Relaxed structures from a DFT study of Ti on C's site at the 30° Shockley partial in C (Fd-3m)

They can include metastable forms and reference structures, such as a clean host or a free molecule. Learned potentials proposed many of the starting structures, and made any amorphous part.

The defect in the perfect supercell (C575Ti, charge -2, net moment 2 μB), relaxed in r2SCAN:
576
Lattice="13.0796 -12.3316 0 13.0796 12.3316 0 0 0 10.0687" pbc="T T T"
C 13.08 -10.787 0.001
C 14.531 -10.277 0.001
C 10.173 -8.729 0.002
C 14.529 -8.737 0.001
C 11.626 -8.217 0.001
C 15.979 -8.227 0
C 7.266 -6.676 0.001
C 11.624 -6.678 0
C 15.976 -6.685 0.002
C 8.719 -6.163 0
C 13.076 -6.165 0
C 17.422 -6.176 0.004
C 8.719 -4.623 0
C 13.073 -4.624 0
C 17.394 -4.622 0.025
C 5.814 -4.109 0
C 10.171 -4.11 0
C 14.522 -4.111 0.001
C 18.836 -4.125 0.003
C 5.814 -2.569 0
C 10.172 -2.57 -0.001
C 14.528 -2.569 0
C 23.254 -2.564 0.008
C 2.908 -2.055 0.001
C 7.266 -2.055 0
C 11.625 -2.057 -0.001
C 15.981 -2.054 0
C 20.34 -1.988 0.01
C 2.906 -0.515 0.001
C 7.266 -0.515 -0.001
C 11.626 -0.517 -0.001
C 15.983 -0.513 0.001
C 20.328 -0.466 0.031
C 24.711 -0.507 0.002
C 0.002 0.002 0.002
C 4.359 -0.002 0
C 8.72 -0.002 -0.001
C 13.079 -0.002 -0.001
C 17.436 0.004 0.001
C 21.803 0.022 0.008
C 4.358 1.537 0
C 8.72 1.538 -0.001
C 13.08 1.539 0
C 17.437 1.546 0.001
C 21.8 1.554 0.004
C 10.176 2.049 -0.001
C 5.811 2.051 0
C 14.533 2.055 0
C 18.889 2.066 0.003
C 23.255 2.065 0.002
C 5.809 3.59 -0.001
C 10.177 3.587 0.001
C 14.534 3.596 0
C 18.891 3.604 0.001
C 7.265 4.109 -0.001
C 11.63 4.106 0
C 15.987 4.112 0
C 20.345 4.116 0.001
C 11.633 5.647 0.002
C 7.263 5.652 0.002
C 15.989 5.653 0
C 8.748 6.137 0.038
C 13.085 6.164 0.001
C 17.441 6.168 0.001
C 13.09 7.706 0.003
C 17.442 7.709 0.001
C 10.216 8.205 0.046
C 14.539 8.22 0.001
C 14.535 9.763 0.001
C 11.629 10.278 0.003
C 8.872 7.605 0.241
C 12.353 -10.274 1.26
C 12.351 -8.733 1.26
C 16.71 -8.738 1.258
C 9.445 -8.216 1.26
C 13.803 -8.222 1.259
C 9.445 -6.677 1.259
C 13.801 -6.681 1.26
C 18.161 -6.683 1.258
C 6.54 -6.163 1.259
C 10.897 -6.164 1.259
C 15.25 -6.168 1.26
C 6.54 -4.623 1.259
C 10.896 -4.624 1.258
C 15.241 -4.624 1.266
C 19.619 -4.631 1.253
C 7.993 -4.109 1.258
C 12.347 -4.111 1.259
C 16.683 -4.113 1.268
C 21.096 -4.124 1.299
C 3.635 -2.568 1.259
C 7.993 -2.569 1.258
C 12.35 -2.571 1.258
C 16.705 -2.568 1.261
C 21.079 -2.562 1.258
C 5.087 -2.055 1.259
C 9.445 -2.056 1.258
C 13.803 -2.056 1.258
C 18.163 -2.052 1.257
C 22.529 -2.051 1.261
C 0.73 -0.512 1.26
C 5.087 -0.515 1.259
C 9.446 -0.516 1.258
C 13.805 -0.515 1.258
C 18.162 -0.506 1.262
C 22.527 -0.506 1.262
C 2.181 0 1.26
C 6.54 -0.002 1.258
C 10.9 -0.004 1.258
C 15.258 0 1.259
C 19.611 0.032 1.272
C 23.981 0.005 1.261
C 2.18 1.541 1.259
C 6.539 1.537 1.258
C 10.902 1.535 1.258
C 15.259 1.542 1.259
C 23.98 1.546 1.26
C 19.612 1.561 1.269
C 3.632 2.054 1.259
C 7.993 2.05 1.259
C 12.355 2.051 1.258
C 16.712 2.058 1.259
C 21.071 2.066 1.263
C 7.995 3.589 1.26
C 12.356 3.592 1.259
C 16.713 3.599 1.259
C 21.072 3.604 1.261
C 5.084 4.107 1.258
C 9.458 4.085 1.272
C 13.809 4.109 1.259
C 18.165 4.116 1.26
C 9.461 5.606 1.276
C 13.812 5.651 1.26
C 18.167 5.656 1.259
C 6.539 6.163 1.256
C 10.916 6.155 1.267
C 15.264 6.166 1.259
C 10.952 7.709 1.281
C 15.266 7.708 1.26
C 12.383 8.219 1.276
C 16.717 8.222 1.259
C 12.362 9.764 1.263
C 13.811 10.278 1.261
C 13.08 -10.789 2.518
C 14.532 -10.277 2.518
C 10.172 -8.732 2.518
C 14.531 -8.735 2.517
C 11.624 -8.22 2.518
C 15.983 -8.222 2.517
C 7.266 -6.676 2.518
C 11.623 -6.679 2.518
C 15.981 -6.681 2.517
C 8.718 -6.163 2.518
C 13.074 -6.166 2.518
C 17.435 -6.168 2.516
C 8.718 -4.623 2.517
C 13.071 -4.625 2.519
C 17.431 -4.625 2.517
C 5.815 -4.109 2.517
C 10.17 -4.11 2.517
C 14.52 -4.112 2.519
C 18.89 -4.113 2.513
C 5.814 -2.569 2.517
C 10.171 -2.57 2.516
C 14.527 -2.569 2.518
C 18.892 -2.569 2.514
C 23.257 -2.567 2.521
C 2.91 -2.054 2.518
C 7.266 -2.056 2.517
C 11.624 -2.058 2.516
C 15.982 -2.054 2.518
C 20.347 -2.051 2.516
C 2.909 -0.514 2.518
C 7.267 -0.516 2.517
C 11.626 -0.518 2.516
C 15.983 -0.512 2.518
C 20.343 -0.504 2.52
C 24.708 -0.512 2.519
C 0.002 0.001 2.518
C 4.36 -0.001 2.517
C 8.72 -0.004 2.517
C 13.079 -0.002 2.516
C 17.436 0.004 2.519
C 21.799 0.006 2.519
C 4.36 1.54 2.517
C 8.721 1.535 2.517
C 13.081 1.538 2.516
C 17.437 1.546 2.519
C 21.798 1.547 2.519
C 10.178 2.043 2.52
C 5.813 2.053 2.517
C 14.534 2.054 2.517
C 18.889 2.069 2.522
C 23.252 2.059 2.519
C 5.812 3.593 2.516
C 10.18 3.577 2.522
C 14.535 3.596 2.517
C 18.89 3.606 2.521
C 7.267 4.106 2.516
C 11.633 4.102 2.52
C 15.988 4.112 2.517
C 20.345 4.117 2.519
C 7.267 5.648 2.517
C 11.637 5.645 2.52
C 15.99 5.653 2.518
C 8.724 6.154 2.524
C 13.09 6.163 2.521
C 17.442 6.169 2.518
C 8.718 7.71 2.55
C 13.102 7.707 2.525
C 17.444 7.709 2.517
C 10.187 8.222 2.527
C 14.547 8.221 2.522
C 14.539 9.763 2.519
C 11.631 10.278 2.52
C 12.352 -10.275 3.776
C 12.351 -8.734 3.776
C 16.711 -8.736 3.775
C 9.445 -8.218 3.776
C 13.803 -8.221 3.775
C 9.444 -6.678 3.776
C 13.802 -6.68 3.775
C 18.163 -6.681 3.774
C 6.54 -6.162 3.776
C 10.896 -6.165 3.776
C 15.254 -6.167 3.775
C 6.541 -4.622 3.776
C 10.894 -4.624 3.775
C 15.251 -4.625 3.775
C 19.617 -4.626 3.774
C 7.992 -4.11 3.776
C 12.344 -4.112 3.775
C 16.706 -4.112 3.774
C 21.078 -4.115 3.775
C 3.637 -2.568 3.776
C 7.993 -2.57 3.776
C 12.349 -2.57 3.775
C 16.71 -2.569 3.775
C 21.072 -2.567 3.777
C 5.088 -2.055 3.776
C 9.445 -2.057 3.775
C 13.802 -2.056 3.775
C 18.166 -2.056 3.775
C 22.528 -2.053 3.777
C 0.729 -0.513 3.777
C 5.088 -0.514 3.776
C 9.447 -0.518 3.775
C 13.804 -0.515 3.775
C 18.164 -0.512 3.776
C 22.526 -0.51 3.777
C 2.181 0 3.776
C 6.54 -0.002 3.775
C 10.901 -0.007 3.775
C 15.257 0.001 3.775
C 19.618 0.006 3.777
C 23.98 0.002 3.777
C 2.18 1.541 3.776
C 6.54 1.538 3.775
C 10.903 1.529 3.775
C 15.259 1.542 3.776
C 19.616 1.549 3.777
C 23.979 1.544 3.777
C 12.356 2.049 3.775
C 3.633 2.054 3.775
C 7.994 2.05 3.775
C 16.711 2.059 3.776
C 21.071 2.061 3.777
C 7.994 3.59 3.774
C 12.359 3.589 3.775
C 16.712 3.6 3.776
C 21.071 3.601 3.777
C 5.085 4.108 3.774
C 9.452 4.097 3.774
C 13.811 4.107 3.776
C 18.165 4.119 3.777
C 9.45 5.641 3.774
C 13.815 5.649 3.776
C 18.166 5.657 3.777
C 6.538 6.162 3.773
C 10.906 6.161 3.776
C 15.267 6.166 3.776
C 10.911 7.707 3.777
C 15.273 7.708 3.777
C 12.367 8.22 3.777
C 16.72 8.222 3.777
C 12.359 9.764 3.777
C 13.811 10.277 3.777
C 13.08 -10.789 5.035
C 14.532 -10.277 5.034
C 10.172 -8.732 5.034
C 14.531 -8.736 5.034
C 11.624 -8.22 5.034
C 15.983 -8.223 5.033
C 7.266 -6.676 5.035
C 11.623 -6.679 5.034
C 15.981 -6.681 5.032
C 8.718 -6.163 5.035
C 13.074 -6.166 5.033
C 17.434 -6.168 5.032
C 8.718 -4.623 5.034
C 13.07 -4.625 5.031
C 17.429 -4.625 5.031
C 5.815 -4.109 5.035
C 10.169 -4.11 5.034
C 14.519 -4.112 5.029
C 18.889 -4.114 5.034
C 5.814 -2.569 5.035
C 10.171 -2.57 5.034
C 14.527 -2.569 5.032
C 18.892 -2.57 5.036
C 23.256 -2.568 5.034
C 2.91 -2.055 5.035
C 7.266 -2.056 5.034
C 11.624 -2.058 5.034
C 15.981 -2.054 5.032
C 20.347 -2.053 5.038
C 2.908 -0.514 5.035
C 7.266 -0.516 5.034
C 11.626 -0.518 5.034
C 15.983 -0.512 5.032
C 20.343 -0.506 5.034
C 24.708 -0.512 5.035
C 0.001 0.001 5.035
C 4.361 -0.001 5.034
C 8.72 -0.004 5.033
C 13.079 -0.003 5.034
C 17.436 0.003 5.033
C 21.799 0.005 5.035
C 4.36 1.54 5.034
C 8.721 1.534 5.032
C 13.081 1.538 5.034
C 17.437 1.546 5.033
C 21.798 1.547 5.035
C 10.178 2.042 5.029
C 5.813 2.052 5.033
C 14.534 2.055 5.034
C 18.889 2.068 5.032
C 23.252 2.059 5.035
C 5.812 3.593 5.033
C 10.18 3.576 5.027
C 14.535 3.595 5.035
C 18.89 3.605 5.033
C 7.267 4.105 5.032
C 11.633 4.101 5.031
C 15.988 4.112 5.035
C 20.345 4.117 5.034
C 7.266 5.646 5.03
C 11.636 5.645 5.031
C 15.99 5.653 5.035
C 8.724 6.152 5.024
C 13.09 6.163 5.032
C 17.441 6.169 5.035
C 8.716 7.708 5.001
C 13.1 7.707 5.03
C 17.444 7.709 5.036
C 10.185 8.221 5.027
C 14.546 8.221 5.031
C 14.539 9.764 5.035
C 11.63 10.277 5.035
C 12.352 -10.275 6.293
C 12.351 -8.734 6.292
C 16.71 -8.738 6.291
C 9.445 -8.216 6.293
C 13.802 -8.222 6.292
C 9.445 -6.677 6.293
C 13.8 -6.681 6.291
C 18.159 -6.684 6.29
C 6.54 -6.163 6.294
C 10.897 -6.164 6.293
C 15.249 -6.168 6.288
C 6.54 -4.623 6.294
C 10.896 -4.624 6.292
C 15.239 -4.625 6.282
C 19.614 -4.633 6.292
C 7.992 -4.109 6.293
C 12.347 -4.111 6.292
C 16.68 -4.113 6.279
C 21.093 -4.129 6.252
C 3.635 -2.568 6.294
C 7.993 -2.569 6.293
C 12.35 -2.571 6.292
C 16.704 -2.568 6.289
C 21.078 -2.567 6.298
C 5.087 -2.055 6.293
C 9.445 -2.056 6.293
C 13.803 -2.056 6.291
C 18.162 -2.054 6.294
C 22.527 -2.054 6.295
C 0.729 -0.513 6.293
C 5.087 -0.516 6.293
C 9.446 -0.516 6.293
C 13.805 -0.515 6.292
C 18.162 -0.507 6.29
C 22.526 -0.508 6.293
C 2.18 0 6.293
C 6.54 -0.002 6.292
C 10.9 -0.004 6.292
C 15.258 0 6.292
C 19.611 0.029 6.283
C 23.98 0.004 6.293
C 2.179 1.541 6.292
C 6.539 1.537 6.291
C 10.902 1.534 6.292
C 15.259 1.542 6.293
C 23.98 1.545 6.293
C 19.613 1.559 6.285
C 7.993 2.049 6.291
C 3.632 2.053 6.292
C 12.355 2.051 6.292
C 16.712 2.058 6.293
C 21.071 2.065 6.291
C 7.995 3.587 6.288
C 12.356 3.592 6.292
C 16.713 3.599 6.293
C 21.072 3.603 6.292
C 5.083 4.106 6.29
C 9.458 4.083 6.276
C 13.809 4.109 6.293
C 18.165 4.116 6.293
C 9.462 5.602 6.271
C 13.811 5.651 6.293
C 18.167 5.656 6.294
C 6.537 6.161 6.29
C 10.915 6.153 6.284
C 15.263 6.166 6.293
C 10.947 7.708 6.275
C 15.266 7.708 6.293
C 12.38 8.218 6.279
C 16.716 8.222 6.294
C 12.36 9.763 6.292
C 13.81 10.278 6.293
C 8.864 7.598 7.311
C 15.978 -8.227 7.55
C 15.975 -6.685 7.547
C 17.42 -6.177 7.543
C 17.389 -4.623 7.52
C 14.522 -4.111 7.548
C 18.827 -4.128 7.54
C 14.528 -2.569 7.55
C 23.25 -2.566 7.549
C 15.981 -2.054 7.55
C 20.34 -1.997 7.547
C 20.328 -0.472 7.526
C 21.802 0.02 7.547
C 21.8 1.553 7.55
C 5.811 2.051 7.549
C 5.808 3.588 7.549
C 10.177 3.587 7.548
C 7.265 4.106 7.548
C 7.262 5.648 7.543
C 11.633 5.647 7.55
C 8.748 6.13 7.506
C 10.208 8.204 7.513
C 13.08 -10.788 7.551
C 14.531 -10.278 7.551
C 10.173 -8.729 7.551
C 14.529 -8.737 7.55
C 11.626 -8.217 7.551
C 7.266 -6.676 7.552
C 11.624 -6.678 7.551
C 8.719 -6.163 7.552
C 13.075 -6.166 7.551
C 8.719 -4.623 7.552
C 13.073 -4.624 7.55
C 5.814 -4.109 7.552
C 10.171 -4.11 7.551
C 5.814 -2.569 7.552
C 10.172 -2.57 7.551
C 18.885 -2.566 7.556
C 2.908 -2.056 7.552
C 7.266 -2.055 7.552
C 11.625 -2.057 7.551
C 2.907 -0.515 7.552
C 7.266 -0.515 7.551
C 11.626 -0.517 7.551
C 15.983 -0.512 7.55
C 24.71 -0.508 7.552
C 0.002 0.002 7.551
C 4.359 -0.002 7.551
C 8.72 -0.002 7.551
C 13.079 -0.002 7.551
C 17.436 0.004 7.551
C 4.357 1.537 7.551
C 8.72 1.538 7.55
C 13.08 1.539 7.551
C 17.437 1.546 7.551
C 10.176 2.049 7.551
C 14.533 2.055 7.551
C 18.889 2.066 7.55
C 23.255 2.065 7.551
C 14.534 3.596 7.551
C 18.891 3.603 7.551
C 11.63 4.105 7.55
C 15.987 4.112 7.552
C 20.345 4.115 7.552
C 15.988 5.653 7.552
C 13.085 6.164 7.551
C 17.441 6.168 7.552
C 13.089 7.707 7.55
C 17.442 7.709 7.552
C 14.539 8.22 7.552
C 14.535 9.762 7.552
C 11.627 10.277 7.552
C 12.357 -10.266 8.811
C 16.701 -8.751 8.809
C 12.355 -8.73 8.81
C 9.446 -8.217 8.811
C 13.804 -8.219 8.81
C 9.445 -6.677 8.81
C 13.803 -6.679 8.809
C 18.136 -6.726 8.807
C 6.54 -6.163 8.811
C 10.897 -6.164 8.81
C 15.253 -6.167 8.809
C 19.566 -6.197 8.806
C 19.323 -4.731 8.803
C 6.54 -4.623 8.81
C 10.897 -4.624 8.81
C 15.247 -4.624 8.809
C 7.992 -4.11 8.81
C 12.348 -4.111 8.809
C 16.69 -4.11 8.808
Ti 21.064 -4.102 8.812
C 3.634 -2.569 8.811
C 7.993 -2.569 8.81
C 12.35 -2.57 8.809
C 16.705 -2.568 8.809
C 21.073 -2.252 8.816
C 5.087 -2.055 8.81
C 9.445 -2.056 8.809
C 13.803 -2.056 8.809
C 18.162 -2.052 8.81
C 22.537 -1.994 8.813
C 0.726 -0.515 8.811
C 5.087 -0.515 8.81
C 9.446 -0.516 8.809
C 13.805 -0.515 8.809
C 18.162 -0.507 8.81
C 22.559 -0.47 8.813
C 2.178 -0.003 8.81
C 6.539 -0.001 8.81
C 10.9 -0.003 8.809
C 15.258 0 8.81
C 19.611 0.021 8.812
C 23.994 0.028 8.812
C 2.176 1.536 8.81
C 6.539 1.539 8.809
C 10.901 1.536 8.809
C 15.259 1.542 8.81
C 19.614 1.554 8.811
C 23.989 1.559 8.811
C 3.625 2.046 8.81
C 7.993 2.055 8.809
C 12.354 2.052 8.81
C 16.712 2.058 8.81
C 21.072 2.063 8.811
C 7.993 3.596 8.809
C 12.355 3.593 8.81
C 16.713 3.599 8.81
C 21.072 3.602 8.811
C 5.065 4.086 8.809
C 9.45 4.106 8.809
C 13.808 4.109 8.81
C 18.165 4.116 8.811
C 9.456 5.648 8.808
C 13.81 5.651 8.81
C 18.166 5.655 8.811
C 10.905 6.162 8.81
C 15.262 6.166 8.811
C 10.906 7.699 8.812
C 15.265 7.708 8.811
C 12.358 8.218 8.811
C 16.715 8.222 8.811
C 12.353 9.762 8.811
C 13.806 10.275 8.811
C 18.887 -2.563 10.063
